Simulation summary

[r2SCAN] magnesium aluminium oxide spinel in #227, Ca-on-Al substitution: Bader charge of the Ca atom in charge state -1 = 1.50 e